Calculated properties

According to r²SCAN+rVV10, against HSE06's band edges, a Li_Zn center in K3NaZn12O14 in Pm, #6 has a defect's deepest level, from the nearer band edge of 0.56 eV and a defect's acceptor level, above the valence-band top of 0.56 eV.
At the r²SCAN+rVV10, against HSE06's band edges level, Mg on Al's site in Al2Te2Se in Cc shows a Mg's acceptor level above the valence-band top of 0.64 eV and a defect's deepest level, from the nearer band edge of 0.64 eV.